Computed values

Compound	Functional	Length of the breaking N-B bond in the transition state [Å]	Modulus of the imaginary harmonic frequency of the transition structure on a rigid slab [cm-1]	net atomic Bader charges summed over the adsorbate in the transition state [e]	E_ZPE(TS) − E_ZPE(IS) [eV]
the reaction BNB* → BN* + B* on Ir(211)	rev-vdW-DF2	2.36	229	0.12	-0.03